Relaxed structures from a DFT study of the reaction N-H* + SnCl4 → N-SnCl3* + HCl (first ligand exchange) on β-Si3N4(0001) with 6.0 NH2 and 6.0 NH per nm²

They can include metastable forms, forms that only their symmetry keeps from distorting, and reference structures, such as a clean host or a free molecule. Many lattices were held, and may come from another functional. Learned potentials proposed many of the starting structures, and made any amorphous part.

A slab (3 Cl, 44 H, 69 N, 45 Si and 1 Sn atoms), relaxed in r2SCAN+rVV10 with the first 60 atoms held:
162
Lattice="13.1581 0 0 -6.5791 11.3953 0 0 0 27.5" pbc="T T F"
H 10.907 0.976 6
H 6.859 1.361 6
H 1.971 1.461 6
H 4.328 4.775 6
H 0.28 5.159 6
H 8.55 5.26 6
H -2.251 8.573 6
H 6.859 8.958 6
H 1.971 9.058 6
H 4.546 1.866 6.36
H -0.657 2.727 6.36
H 9.269 3.005 6.359
H -2.033 5.664 6.36
H 5.922 6.525 6.36
H 2.689 6.803 6.359
H 4.546 9.463 6.36
H -0.657 10.323 6.36
H -3.89 10.602 6.359
N 8.772 0 7.197
Si 10.487 0.212 7.197
Si 7.731 1.379 7.197
Si 1.52 2.207 7.197
N -0.203 2.392 7.197
N 4.609 2.426 7.197
N 8.752 2.779 7.197
N 2.193 3.798 7.197
Si 3.908 4.011 7.197
Si 1.152 5.177 7.197
Si 8.099 6.006 7.197
N -1.97 6.225 7.197
N 6.376 6.191 7.197
N 2.173 6.577 7.197
N -4.386 7.597 7.197
Si -2.672 7.809 7.197
Si 7.731 8.975 7.197
Si 1.52 9.804 7.197
N -0.203 9.989 7.197
N 4.609 10.023 7.197
N -4.406 10.375 7.197
N 4.386 0 8.649
N 10.985 1.02 8.649
N 1.97 1.372 8.649
N 6.783 1.406 8.649
Si 5.059 1.591 8.649
Si -1.152 2.42 8.649
Si 9.251 3.586 8.649
N -2.193 3.799 8.649
N 4.406 4.818 8.649
N 0.203 5.205 8.649
N 8.549 5.171 8.649
Si -1.52 5.389 8.649
Si 5.427 6.218 8.649
Si 2.672 7.384 8.649
N 4.386 7.597 8.649
N -2.173 8.617 8.649
N 1.97 8.969 8.649
N 6.782 9.003 8.649
Si 5.059 9.188 8.649
Si -1.152 10.017 8.649
Si -3.908 11.183 8.649
Si 10.493 0.201 10.103
Si 7.738 1.391 10.104
Si 1.505 2.207 10.102
N -0.22 2.391 10.094
N 4.619 2.413 10.095
N 8.761 2.791 10.093
N 2.192 3.799 10.131
Si 3.914 3.998 10.101
Si 1.158 5.188 10.101
Si 8.087 6.007 10.101
N -1.962 6.212 10.093
N 6.362 6.191 10.092
N 2.182 6.589 10.092
N -4.385 7.597 10.13
Si -2.664 7.797 10.102
Si 7.739 8.987 10.101
Si 1.503 9.804 10.098
N -0.22 9.989 10.096
N 4.616 10.01 10.094
N -4.399 10.39 10.094
N 2.192 11.393 10.138
Si 2.677 7.396 11.546
N 4.384 0.001 11.646
N 10.988 1.002 11.557
N 1.951 1.377 11.555
N 6.798 1.419 11.559
Si 5.077 1.587 11.557
Si -1.164 2.409 11.557
Si 9.247 3.602 11.555
N -2.192 3.8 11.645
N 4.411 4.802 11.553
N 0.215 5.226 11.556
N 8.53 5.173 11.554
Si -1.506 5.388 11.557
Si 5.421 6.205 11.554
N 4.391 7.598 11.645
N -2.166 8.6 11.556
N 1.947 8.966 11.554
N 6.795 9.017 11.554
Si 5.078 9.187 11.554
Si -1.168 10.007 11.556
Si -3.914 11.199 11.556
N -0.154 2.429 12.934
N 4.564 2.451 12.938
N 8.76 2.723 12.935
N 6.422 6.216 12.936
N -2.021 6.252 12.937
N 2.204 6.507 12.937
N -0.16 10.032 12.94
N 4.56 10.054 12.934
N -4.409 10.323 12.937
Si 10.481 0.235 13.029
Si 7.721 1.372 13.029
Si 1.539 2.209 13.02
Si 3.901 4.021 13.016
Si 1.143 5.154 13.018
Si 8.116 6.005 13.019
Si -2.687 7.825 13.02
Si 7.722 8.96 13.019
Si 1.531 9.823 13.001
N 8.771 0 13.208
N 2.197 3.799 13.176
N 8.767 7.595 13.174
H 4.141 1.819 13.619
H 9.516 2.681 13.622
H -0.495 3.102 13.622
H -2.442 5.619 13.618
H 3.012 6.364 13.554
H 6.085 6.899 13.617
H 4.21 9.418 13.647
H -3.651 10.274 13.619
H -0.494 10.729 13.611
H 1.904 7.857 14.144
N 10.923 1.146 14.419
N 6.716 1.307 14.423
N 2.105 1.38 14.423
N 4.329 4.944 14.411
N 0.147 5.11 14.423
N 8.68 5.175 14.422
N -2.264 8.737 14.417
N 2.052 8.86 14.356
N 6.722 8.886 14.428
H 11.903 1.361 14.542
H -0.537 5.848 14.528
H 1.8 0.427 14.564
H 6.032 2.04 14.555
H 8.372 4.224 14.569
H 5.305 5.158 14.56
H -1.302 9.001 14.566
H 6.094 9.659 14.604
H 10.504 0.827 15.284
H 7.166 1.057 15.293
H 2.064 1.915 15.28
H 3.868 4.675 15.27
H 0.647 4.954 15.289
H 8.652 5.712 15.278
H -2.709 8.461 15.282
H 7.219 8.626 15.27
Sn 1.791 9.188 16.28
Cl -0.224 10.134 16.958
Cl 3.394 10.582 17.223
Cl 1.974 7.137 17.353
